DFT results

When AlGaTe5 in I-4 is calculated with SCAN+rVV10, the hole mass (harmonic mean over directions) is 0.432 m_e.
When Zr3AgZn2 in P4/mmm (-1.6% biaxial strain in the (001) plane) is calculated with r2SCAN+rVV10, the volume is 18.6 Å³/atom.
We ran MGGAC on AlB4N5 in No. 160 and found that its calculated smallest direct gap is 4.984 eV.
When B2 IrAl is calculated with GGA-PBEsol (remark: without LO-TO splitting), the highest zone-center phonon is 292 cm-1.
When ordered AlSe0.5S0.5 in No. 160 is calculated with DFT-LDA, the formation energy is -0.81 eV/atom.
When In2ZnSnN4 in No. 6 is calculated with MACE-MPA-0+D3(BJ) (machine-learned potential) (remark: without LO-TO splitting), the highest zone-center phonon is 608 cm-1.
We ran vdW-DF2 on K4ZnSb2 in R-3m and found that its bulk modulus is 12 GPa.
We ran BEEF-vdW on Pb2Sb2O4BrCl in No. 38 (uniaxially strained by -0.8% along [001]) and found that its volume is 20.6 Å³/atom.
We ran HSE06 hybrid DFT on Al3As2Sb in No. 44 (remark: doubtful: it includes the strain energy of another functional's geometry) and found that its formation energy is -0.50 eV/atom.
We ran vdW-DF3-opt1 on In3Ga2Al2Sb7 in No. 119 and found that its calculated band gap is 0.00 eV.
We ran WC on ordered LiCl0.75Br0.25 in No. 221 (under biaxial strain of +2.4% in the (001) plane, other dimensions fixed) (remark: without LO-TO splitting) and found that its highest zone-center phonon is 321 cm-1.
When Sc2RuAl in Fm-3m (on the lattice of Sc2RuCo) is calculated with MS2, the density of states within about 0.2 eV of the Fermi level is 0.497 states/eV per atom and the mean Fermi velocity is 4.627 10⁵ m/s.
When Ga7N3Sb4 in No. 146 is calculated with PET-OMat-S (machine-learned potential), the bulk modulus is 70 GPa.
When AgAl2S3I in No. 8 (at the lattice parameters of AgGa2S3I) is calculated with r2SCAN meta-GGA (remark: without LO-TO splitting), the highest zone-center phonon is 462 cm-1.
When Mg2Pd3In in No. 166 is calculated with GGA-PBEsol, the bulk modulus is 111 GPa.
We ran HSE06 hybrid DFT on CsInTe2 in I-4m2 and found that its calculated band gap is 1.42 eV. As measured, CsInTe2 (I4/mcm) has a band gap of 2.16 eV.